Simulation summary

1. vitreous MgAl2O4, reaction Al-O + HF → Al-F + H-O of one molecule with one Al-O bond, at one 1.75 Å bond selected for low product energy, attacked Al coordinated by 4 O, leaving O by 2 Al and 1 Mg, its other bonds at 96° and 132° to the breaking bond: PBE0-D3(BJ) on r2SCAN+rVV10 geometries (remark: a learned potential made the glass; the molecule falls apart with no barrier; the attacked bond doesn't fully break) computed band gap Eg of the simulation cell (Γ point, product) 6.24 eV